Calculated properties

Within r²SCAN, ordered ZnGe0.25Si0.75N2 in P-4, tetragonal (+0.8% biaxial strain in the (110) plane) is found to have a unit-cell parameter c of 8.481 Å, a calculated density of 5.178 g/cm3, a mean NN distance of 1.832 Å, a distance from nitrogen to the closest atom in its first coordination shell of 1.751 Å, a d_max from N to its first coordination shell of 2.055 Å and a perpendicular strain ε_⊥ along the (110) normal of -0.476 %.
Within GGA-PBE, LiNbO3-type ZnGeO3 (+2% biaxial strain in the (10-10) plane) is found to have a unit-cell parameter c of 13.54 Å, a calculated density of 6.056 g/cm3, a mean NN distance of 1.929 Å, a distance from oxygen to the closest atom in its first coordination shell of 1.902 Å and a perpendicular strain ε_⊥ along the (10-10) normal of -1.331 %.
Within r²SCAN, Mo3NbN4 in P-6m2, hexagonal (-1% biaxial strain in the (10-10) plane) is found to have a unit-cell parameter c of 11.32 Å, a calculated density of 8.978 g/cm3, a mean NN distance of 2.161 Å, a distance from nitrogen to the closest atom in its first coordination shell of 2.131 Å, a d_max from N to its first coordination shell of 2.220 Å and a perpendicular strain ε_⊥ along the (10-10) normal of 0.698 %.
wurtzite AlAs in P6_3mc, hexagonal (-3% biaxial strain in the (10-10) plane) was studied in GGA-PBEsol, where its unit-cell parameter c equals 6.395 Å, its calculated density equals 3.832 g/cm3, its mean NN distance equals 2.424 Å, its distance from arsenic to the closest atom in its first coordination shell equals 2.424 Å, its d_max from As to its first coordination shell equals 2.449 Å and its perpendicular strain ε_⊥ along the (10-10) normal equals 2.201 %. Measurements on unstrained AlAs (zincblende, F-43m) find a density of 3.74 g/cm³ (300 K).
Within GGA-PBE, TiKS2 in R-3m, rhombohedral (-3% biaxial strain in the (11-20) plane) is found to have a unit-cell parameter c of 21.23 Å, a calculated density of 3.098 g/cm3, a mean NN distance of 2.594 Å, a distance from sulfur to the closest atom in its first coordination shell of 2.463 Å, a d_max from S to its first coordination shell of 2.518 Å and a perpendicular strain ε_⊥ along the (11-20) normal of 1.767 %.
Nb2ZrHf2N5 in R3m, rhombohedral (+3.6% uniaxial strain along [11-20]) was studied in GGA-PBEsol, where its unit-cell parameter c equals 38.11 Å, its calculated density equals 10.41 g/cm3, its mean NN distance equals 2.206 Å, its distance from niobium to the closest atom in its first coordination shell equals 2.194 Å, its d_max from Nb to its first coordination shell equals 2.265 Å and its strain averaged over the two transverse directions equals -1.065 %.
Within GGA-PBEsol, LaMnZn2 in P4/mmm (-2% uniaxial strain along [100]) is found to have a unit-cell parameter c of 7.176 Å, a calculated density of 7.378 g/cm3, a mean NN distance of 2.744 Å, a distance from lanthanum to the closest atom in its first coordination shell of 3.133 Å, a d_max from La to its first coordination shell of 3.588 Å and a strain averaged over the two transverse directions of 0.876 %.
Pb2HgSn2Te5 in P4mm (+2% biaxial strain in the (001) plane) was studied in r²SCAN, where its unit-cell parameter c equals 15.99 Å, its calculated density equals 7.517 g/cm3, its mean NN distance equals 3.105 Å, its distance from mercury to the closest atom in its first coordination shell equals 2.914 Å, its d_max from Hg to its first coordination shell equals 3.224 Å and its perpendicular strain ε_⊥ along the (001) normal equals -0.387 %.